DFT results

near-interface V_Ga at SiO₂/GaN(11̄00), 3.4 Å into the GaN from interface 2, at a site bonded to 4 N, Fermi level at the VBM of GaN, against α-Ga / DFT (r2SCAN) (remark: one site in one model; the defect moves or rebonds away from this site; not checked against measurements) / E_f (q = +3): 6.77 eV / E_f (q = +2): 7.18 eV
non-crystalline Ga-Zn oxide of metal composition Ga:Zn = 1:5, Zn atom (bonded to 4 O; 2.53 Å from the defect) at interstitial H (charge -1; as a hydroxyl; nearest metals Zn at 2.4 Å, Zn at 2.5 Å, Zn at 2.6 Å, Zn at 2.6 Å and Zn at 2.8 Å) / LAK on r2SCAN geometries (remark: such values missed their lab check; a learned potential made the glass; it may ionize in a larger cell; metals trap two of the electrons, and in HSE06 such forms are almost never as stable as charge +1; includes a lasting rearrangement of the glass) / ⁶⁷Zn NMR quadrupolar coupling parameter C_Q: 26.6 MHz
Si(100)-(2×1) with the dangling bond of every dimer atom saturated by one H, N atom (in NO; bonded to O, and to 2 Si of the surface) of reacted NO (inserted into a surface Si-Si bond), adsorbed at a surface density of 0.85 × 10¹⁴ per cm² / r2SCAN on r2SCAN+rVV10 geometries (remark: other products may be lower; less sure, as electrons probably drifted into a level that the hole pulls down) / N Bader charge (core-hole state, incl. hole charge): -1.01 e / spin moment on the nitrogen atom in the core-hole final state: 0.10 Bohr magnetons / extra electrons in the adsorbate's Bader volumes with the core hole relative to the ground state (overestimate of charge transfer): 0.67
Si₀.₅Ge₀.₅(100)-2×1 capped with one Cl per dimer atom, etch step (*Si)GeCl3 + Cl(g) → *Si• + GeCl4(g) (Cl• breaking the last Ge-Si back bond, from the Ge side; once the site has reacted with 2 Cl2), 1.22 nm² cell, Ge site starting with 2.17, 2.18 and 2.19 Å bonds to Cl and one 2.53 Å bond to Si / transition-state theory on r2SCAN+rVV10 (remark: this method missed its lab check on barriers; a lower path may exist; includes the strain of a crowded layer; one random arrangement of the alloy; semilocal DFT tends to lower or remove radicals' barriers) / log10 of the kinetic constant in s⁻¹ for the adsorbed molecule passing over the barrier at 25 °C: 5.1 / log10 of the kinetic constant in s⁻¹ for the adsorbed molecule passing over the barrier at 250 °C: 8.2 / log10 of the kinetic constant in s⁻¹ for the adsorbed molecule passing over the barrier at 600 °C: 9.9
protolytic elimination of HI from SiH₂I₂ + CH₃CH(CH₃)OH to form SiH₂IOCH(CH₃)₂ in the gas phase / transition-state theory with Eckart tunneling on r2SCAN-D4//ωB97X-D3(BJ) (remark: the same calculation in ωB97M-V missed its lab check on rates) / log₁₀ of the second-order rate constant (cm³ molecule⁻¹ s⁻¹) in the infinite-pressure limit at 100 °C: -17.4 / log₁₀ of the second-order rate constant (cm³ molecule⁻¹ s⁻¹) in the infinite-pressure limit at 200 °C: -17.0 / log₁₀ of the second-order rate constant (cm³ molecule⁻¹ s⁻¹) in the infinite-pressure limit at 300 °C: -16.8 / log₁₀ of the second-order rate constant (cm³ molecule⁻¹ s⁻¹) in the infinite-pressure limit at 400 °C: -16.6
clean AlN(101̄0), ordered monolayer of the phosphonic acid C7H9O3P (R-PO(OH)2 → RPO3H* + H*, R = benzyl, H* on a surface anion) / r2SCAN+rVV10 on rev-vdW-DF2 geometries (remark: not checked against measurements; a small difference, which magnifies errors; at one density or more, protons moved, so the layer isn't quite the equation's product) / differential reaction energy per molecule from 2.59 to 3.24 molecules/nm² (negative = favorable): -6.8 eV
sinoite (disilicon dinitride oxide), N_O-N_O complex, charge -1, spin 1/2, about Cs symmetry, nucleus: Si with 1 O at 1.62 Å and 3 N at 1.72 Å, 4.17 Å from the atom with the most spin, mean of 2 alike / hybrid DFT (HSE06) (remark: this charge is never the stable one) / net unpaired spin inside the atomic Voronoi polyhedron: 0.003 electrons / net s-electron spin within the atom's projector augmented-wave sphere: 0.001 electrons / p-orbital spin population in the atom's PAW sphere: 0.001 electrons / integrated d spin density inside the atomic PAW sphere: 0.001 electrons
RhH(PF₃)₄* dissociation to Rh(PF₃)₄* + H* on PF₃/Rh(111) with 1.9 PF₃ species/nm², in-plane cell area 1.57 nm² / rev-vdW-DF2 (remark: this method missed its lab check on clean surfaces' barriers) / activation energy from the adsorbed reactant: 0.11 eV / ETS relative to the gas-phase reactant: -1.79 eV
monoclinic HfO2(010) between TiN(001) electrodes, Hf atom (bonded to 6 O at 1.97 to 2.48 Å and 1 N at 2.54 Å; bonded to the added O; 2.6 Å into the monoclinic HfO2(010) from the electrode's outer plane) at interstitial O (4.1 Å into the monoclinic HfO2(010) from the electrode's outer plane) in a stack / r2SCAN ΔSCF (remark: atoms' shifts narrowly missed their lab check; one small model of the interface; the stack has a lower, rebuilt form; includes a wider rearrangement of the stack; atoms move off their sites; without the defect, a final state screened by an electron from the metal, up to 1 eV under the poorly screened one; a final state screened by an electron from the metal, up to 1 eV under the poorly screened one; the frozen core made Hf's shifts 21% too large in test molecules) / Hf 4f chemical shift relative to the same atom in the absence of the defect: 0.60 eV
HCOOH* dissociation to COOH* + H* on PF₃/Mo(110) with 3.6 PF₃ species/nm², in-plane cell area 1.12 nm² / harmonic transition-state theory on RPBE//rev-vdW-DF2 (remark: any barrier to entering the layer is left out) / log10 of the reactive sticking coefficient at 300 °C, neglecting site blocking by the layer: -0.2
clean rutile-TiO₂(110) slab, surface Ti atom (bonded to 4 O, and to 2 F of the adsorbate; 1.2 Å below the adsorbate-free surface's top heavy atom; Ti-O 1.78 to 2.08 Å, Ti-adsorbate F 1.98 to 2.06 Å) beside reacted MoF6 (split into F4MoO (with O from the slab, on O and Ti) and 2 × F (on Ti)), adsorbed at a surface density of 0.87 × 10¹⁴ per cm² / PBEsol ΔSCF on r2SCAN+rVV10 geometries (remark: its lab check passed, but had no case like this; other products may be lower; less sure for a transition metal in a compound) / XPS chemical shift of Ti 2p3/2 from the substrate component: -0.04 eV
In-Ga-Zn oxide (amorphous, 2:2:1 metal atomic ratio), O atom (neighbours Ga at 1.95 Å (which has 5 O), Zn at 2.09 Å (5 O), In at 2.11 Å (5 O), In at 2.15 Å (6 O)), defect-free quenched configuration #6, spectral broadening 1 eV, measured ZnO peak used as the energy calibration standard / r2SCAN with half a core hole (remark: such values missed their lab check; a learned potential made the glass) / O K-edge XANES onset energy at σ = 0.25 Mb: 532.23 eV / O K-edge XAS intensity-weighted average energy (IWAE, 528–548 eV): 538.97 eV / O K-edge XAS peak position (1st of 2 peaks): 535.7 eV / hν at the 2nd of 2 O K-edge absorption maxima: 539.7 eV
8-formula-unit perovskite SrTiO₃ cell containing 1 Zn and 2 Ta in place of Ti atoms, most favorable arrangement found, cell and ions relaxed, space group P1, referred to pseudo-cubic axes a ≤ b ≤ c / DFT (LDA) (remark: the same calculation in r2SCAN+rVV10 missed its lab check; the cell is polar, so this may be a frozen ferroelectric's response; its symmetry isn't settled; omits the quantum motion that keeps real SrTiO3 non-polar) / soft-mode fraction of the ionic dielectric constant along a: 0.22 / soft-mode share of the b-axis lattice permittivity: 0.42
In-Ga-Zn oxide (amorphous, 4:1:1 metal atomic ratio), Zn atom (bonded to 4 O; 3.44 Å from the defect) at an O vacancy (charge 0; the missing O was bonded to 3 In; nearest metals In at 1.7 Å, In at 2.1 Å, In at 2.5 Å, In at 3.1 Å and In at 3.1 Å) / HSE06 on r2SCAN geometries (remark: such values missed their lab check; a learned potential made the glass; it may ionize in a larger cell) / ⁶⁷Zn NMR quadrupolar coupling parameter C_Q: -24.5 MHz
bare wurtzite ZnO(10-10), etch step *OH + *OH → *O + H2O(g) (H2O forming from OH and a neighbouring OH; once the site has reacted with 2 HF), 1.34 nm² cell / rev-vdW-DF2//r2SCAN+rVV10 (remark: not checked against measurements; other bonds change too; the initial surface may have a lower form) / reaction energy (to the separated products, at the best site found): 1.46 eV
amorphous In-Ga oxide (In:Ga = 1:5), Ga atom (bonded to 4 O; to 5 O without the defect; 2.85 Å from the defect) at interstitial H (charge +1; as a hydroxyl; nearest metals Ga at 2.3 Å, Ga at 2.5 Å, In at 2.8 Å, Ga at 2.8 Å and In at 3.3 Å) / HSE06 on r2SCAN geometries (remark: such values missed their lab check; a learned potential made the glass; includes a lasting rearrangement of the glass) / ⁷¹Ga quadrupole coupling C_Q (eQV_zz/h): 28.3 MHz
one Zr atom on suspended single-layer h-BN with a 21.8° tilt GB made of 5-7 rings, N-N bonded, at the first-order saddle point of the penetration path / r2SCAN+rVV10 (remark: the highest hop lies on one face, not in the crossing) / signed height from the midplane of the layer, positive above: 1.84 angstrom / QTAIM charge of Zr: 0.73 e / Hirshfeld spin moment of Zr: 1.80 Bohr magnetons / total spin moment of the cell: 2 Bohr magnetons / shortest Zr–N interatomic distance: 2.13 angstrom / shortest Zr–B interatomic distance: 2.42 angstrom
short-circuited TiN(111)/ZrO₂(001)/TiN(111) capacitor with a polar Pca2_1 film and Ti-terminated electrodes, 8 cation planes thick, rock-salt TiN strained to fit the film, abrupt single-domain model, polarization counted from cubic fluorite, with 1/2 H added for each outermost cation at its top interface, polarized away from the top interface / LDA on r2SCAN+rVV10 geometries (remark: not checked against measurements; includes any change in the interface's reconstruction) / interface hydrogenation energy with respect to the stoichiometric interface and H₂ at 0 K, with no corrections applied: -0.96 eV per H added
hydroxylated β-Ga₂O₃(010) surface with 5.8 terminal and 5.8 bridging OH groups per nm², C atom (in C2H5Ga; bonded to 2 H, C and Ga) of the adsorbed product of the step O-H* + O-GaEt2* → (O)2GaEt* + C2H6 (earlier: GaEt3 binds at O-H and loses Et as C2H6), adsorbed at a surface density of 0.73 × 10¹⁴ per cm² / r2SCAN on r2SCAN+rVV10 geometries (remark: the product may have lower forms) / ground-state q_Bader(C): -0.34 e / C Bader charge (core-hole state, incl. hole charge): -1.20 e / extra electrons in the adsorbate's Bader volumes with the core hole relative to the ground state (overestimate of charge transfer): 0.21
non-crystalline In-Ga oxide of metal composition In:Ga = 1:2, In atom (bonded to 6 O at 2.10 to 2.50 Å), defect-free, melt-quenched sample 6 / HSE06 on r2SCAN geometries (remark: such values missed their lab check, which had only other elements; a learned potential made the glass) / C_Q(¹¹⁵In): 183 MHz
V_Al near the Si₃N₄/Al₀.₂₅Ga₀.₇₅N interface on the polar faces of Al₀.₂₅Ga₀.₇₅N, in Al₀.₂₅Ga₀.₇₅N, 1.4 Å from interface 2 (Al₀.₂₅Ga₀.₇₅N (0001̄), N face, against Si₃N₄), 4 N neighbours / hybrid DFT (HSE06) (remark: one site in one model; this method missed its lab check) / isotropic HFCC (14N) of the atom with the largest spin population, charge state -2: 41.1 MHz
4H-SiC (space group P63mc), interstitial Ir, 4H polytype, charge +2, spin 1/2, about Cs symmetry, nucleus: Si with 4 C at 1.87 to 1.88 Å, 3.76 Å from the atom with the most spin / PBEsol on HSE06 geometries (remark: this charge is never the stable one; sensitive to the k-mesh; the isotropic part lacks core polarization) / ²⁹Si Fermi contact term: -27.8 MHz / ²⁹Si anisotropic HFCC A_aniso (A∥ = A_iso + 2A_aniso): -1.93 MHz
Si–Ge bond cleavage in SiH₂(GeH₃)-GeH₃ (a cluster model of SiGe) by F⁻ in aqueous solution, 1 further explicit water, etchant at 1 mol/L, associative path / ωB97M-V/C-PCM//B3LYP-D4 (remark: this method missed its lab check; with so few waters the barrier may be far off; ωB97M-V's barriers for Ge and SiGe are far above those from measured etch rates) / Gibbs energy of activation at 25 °C taken as the largest increase from the reactants or any preceding minimum: 31.8 kJ mol⁻¹ / log₁₀(k_TST/s⁻¹) per bond (25 °C, [etchant] = 1 M): 7.2
clean C54 TiSi₂(001) surface, surface Ti atom (bonded to 8 Si, and to C of the adsorbate; 0.1 Å below the adsorbate-free surface's top heavy atom) beside intact adsorbed CH2, adsorbed at a surface density of 0.64 × 10¹⁴ per cm² / r2SCAN ΔSCF on r2SCAN+rVV10 geometries (remark: its lab check passed, but had no case like this; the thin slab distorts; the surface is metastable, as it has a lower form) / XPS chemical shift of Ti 2p3/2 from the substrate component: 0.34 eV / Ti 2p3/2 CLS in the initial-state approximation, relative to the substrate peak: 0.69 eV / final-state contribution to the Ti 2p3/2 core-level shift relative to the substrate peak: -0.35 eV
SiH₃ adsorbate on the Si termination of Mo₃Si(110) with an existing CH₃ adlayer (7.4 CH₃ nm⁻²), in-plane cell area 1.35 nm² / rev-vdW-DF2 (remark: the layer rearranges into a lower form than its reference) / Bader charge on the adsorbate (net): -0.34 e / change in surface work function after adsorption: -0.09 eV / highest unscaled harmonic adsorbate frequency ω_max: 2182 1/cm
monoclinic ZrO₂(1̄11) hydroxylated to 4.5 bridged OH groups/nm², C atom (bonded to 2 H, N and C; one of 3 alike) of intact adsorbed NEt3, adsorbed at a surface density of 0.75 × 10¹⁴ per cm² / r2SCAN ΔSCF on r2SCAN+rVV10 geometries (remark: its lab check passed, but had no case like this) / C 1s BE (vs. E_vac of the adsorbate-free surface, one-point calibration to experiment): 290.38 eV
initially bare Cu2O(111), after adsorbing 0.8 HBr per nm², 1.24 nm² cell / r2SCAN+rVV10 (remark: a rebuilt layer, which a real surface needn't reach; its electronic state is in doubt) / number of broken back bonds per cell: 10
interstitial H near the interface of amorphous La2O3 on amorphous HfO2, 6.3 Å into the amorphous La2O3 from interface 2, bonded to 1 O at charge +1, bonded to 4 La at charge -1, Fermi level at the VBM of amorphous La2O3, against H2 molecules / HISS (remark: one site in one model; not checked against measurements) / E_f (q = +1): -3.87 eV
NiSi2 (space group Fm-3m), Cr on Ni's site, rich limits set by the pure elements or spontaneous vacancies, ignoring other compounds / RPBE on r2SCAN geometries (remark: not checked against measurements) / dissolution energy of Cr from bulk Cr (Ni-rich): 0.78 eV / dissolution energy of Cr from bulk Cr (Si-rich): -0.16 eV
a free-standing (001) film of 6 cation layers cut from polar orthorhombic (Pca21) Hf0.5Zr0.5O2, polar axis c, Hf and Zr in alternate planes, 1×2 cell, with 2 × (OH⁻ added on the positive face and H⁺ added on the negative face), doped with 2 Lu for Hf and 1 O vacancy per 53 Å² cell, dopants in the outermost cation layer at the polarization's negative face / one-shot HSE06 on r2SCAN+rVV10 orbitals and geometries (remark: not checked against measurements) / Lu incorporation energy from bixbyite Lu₂O₃ with monoclinic HfO₂ formed: -0.250 eV per Lu
rutile germanium(IV) oxide, Cd_Ge, overall spin moment 1 μB when the defect charge is -1, 0 μB when it is -2 / HISS + one-dimensional multiphonon theory with HSE06 coupling (remark: from an extrapolated curve; other routes probably dominate; such values missed their lab check badly, and real capture can be far faster) / hole-capture cross section of the -2 charge state at 300 K, direct multiphonon process: 5.6e-22 cm²
second transition state in the aqueous cleavage of the Si-O bond of Si(CH2OH)(OH)2-OSiH3 (a cluster model of a low-k film or a silane's monolayer) by HF2⁻, 3 further explicit waters, etchant at 1 mol/L, associative path; at this point: Si-O breaks and H transfer / B3LYP-D4/C-PCM / Si–O(leaving group) distance: 2.067 angstrom / imag. freq. (abs. value): 163 1/cm